We ran DFT (r2SCAN) on a free-standing 1.15 nm diameter [100] nanowire of RhSi (P213) (38 atoms per repeat, as Rh19Si19) and found that its average change in bond distances from the unrelaxed bulk cut to the optimized geometry is -1.1 % and its maximum transverse internuclear separation d_max in the wire is 10.8 Å.
We ran DFT (r2SCAN) on a freestanding [111]-oriented nanowire, 0.75 nm in diameter, of Ta (Im-3m) (7-atom repeat unit) (remark: magnetic here, unlike the bulk, perhaps spuriously) and found that its average change in bond distances from the unrelaxed bulk cut to the optimized geometry is -3.9 % and its maximum transverse internuclear separation d_max in the wire is 5.1 Å.
When a freestanding [111]-oriented nanowire, 0.42 nm in diameter, of AlCo (Pm-3m) (modeled as a periodic Al3Co3 cell of 6 atoms) is calculated with DFT (PBEsol), the average change in bond distances from the unrelaxed bulk cut to the optimized geometry is -1.3 % and the maximum transverse internuclear separation d_max in the wire is 2.7 Å.
When a freestanding [2-1-10]-oriented nanowire, 1.27 nm in diameter, of Co (P63/mmc) (30-atom repeat unit) is calculated with DFT (PBEsol), the average change in bond distances from the unrelaxed bulk cut to the optimized geometry is -1.0 % and the maximum transverse internuclear separation d_max in the wire is 11.9 Å.
We ran DFT (r2SCAN) on a freestanding [110]-oriented nanowire, 1.52 nm in diameter, of AlRu (Pm-3m) (modeled as a periodic Al29Ru29 cell of 58 atoms) (remark: magnetic here, unlike the bulk, perhaps spuriously) and found that its average change in bond distances from the unrelaxed bulk cut to the optimized geometry is -1.0 % and its maximum transverse internuclear separation d_max in the wire is 14.2 Å.